Formula; Case; Theory; Remark; ΔE_rxn per atom removed (overall reaction) [eV]
α-AlF3 (11-20) surface; reaction Al* + 3 F* + 2 HNMe2(g) → Al vacancy + AlF(NMe2)2(g) + 2 HF(g) at a top Al atom (originally bonded to 5 F), A = 1.39 nm² per surface cell; r2SCAN+rVV10; this method missed its lab check on which materials etch; 6.29
ScF3(100), fivefold site; reaction Sc* + 3 F* + Hdmae(g) → Sc vacancy + ScF2(dmae)(g) + HF(g) (dmae = 2-dimethylaminoethoxide) at a top Sc atom (originally bonded to 5 F), A = 1.62 nm² per surface cell; rev-vdW-DF2//r2SCAN+rVV10; "r2SCAN+rVV10 missed its lab check on which materials etch; includes a rearrangement of the surface; the vacancy's form may be peculiar to r2SCAN+rVV10"; 4.61
NiCl2(10-14) carrying one additional NiCl2 formula unit; reaction Ni* + 2 Cl* + C2H6(g) → NiCl(C2H5)(g) + HCl(g) at the added Ni atom (originally bonded to 4 Cl), A = 1.44 nm² per surface cell; ωB97M-V//r2SCAN+rVV10; "r2SCAN+rVV10 missed its lab check on which materials etch; another spin state is close in energy"; 3.36
CoF2(110) surface; reaction Co* + 2 F* + Hhfac(g) → Co vacancy + CoF(hfac)(g) + HF(g) at a top Co atom (originally bonded to 5 F), A = 1.25 nm² per surface cell; rev-vdW-DF2//r2SCAN+rVV10; "r2SCAN+rVV10 missed its lab check on which materials etch; its electronic state is in doubt"; 2.47
β-ZrF4(100) carrying one extra ZrF4 formula unit; reaction Zr* + 4 F* + 2 Hdmae(g) → ZrF2(dmae)2(g) + 2 HF(g) (dmae = 2-dimethylaminoethoxide) at the added Zr atom (originally bonded to 6 F), A = 1.54 nm² per surface cell; ωB97M-V//r2SCAN+rVV10; r2SCAN+rVV10 missed its lab check on which materials etch; 1.69
(111) crystal plane of beta-phase PbF2, as a surface; reaction Pb* + 2 F* + 2 CH3OH(g) → Pb vacancy + Pb(OCH3)2(g) + 2 HF(g) at a top Pb atom (originally bonded to 7 F), A = 1.35 nm² per surface cell; r2SCAN+rVV10; "this method missed its lab check on which materials etch; may include a rearrangement of the surface; the vacancy's form may be peculiar to r2SCAN+rVV10"; 3.84
SrF2(111) surface; reaction Sr* + 2 F* + 2 NH3(g) → Sr vacancy + SrF2(NH3)2(g) at a top Sr atom (originally bonded to 7 F), A = 1.29 nm² per surface cell; rev-vdW-DF2//r2SCAN+rVV10; not checked against measurements; 4.65
CuCl2(001) surface; reaction Cu* + 2 Cl* + 2 iPrOH(g) → Cu vacancy + Cu(OiPr)2(g) + 2 HCl(g) at a top Cu atom (originally bonded to 4 Cl), A = 1.67 nm² per surface cell; HSE06-D3(BJ)//r2SCAN+rVV10; "r2SCAN+rVV10 missed its lab check on which materials etch; a lower magnetic state may exist; its electronic state is in doubt"; 5.20